CoFe6NiPt2 (P4mm, No. 99) by DFT (r2SCAN) (remark: doubtful: it includes the strain energy of another functional's geometry) → energy of formation -0.16 eV per atom
In3NP2 (P3m1), -0.8% biaxial strain in the (0001) plane by DFT (r2SCAN) → volume 21.9 Å³ per atom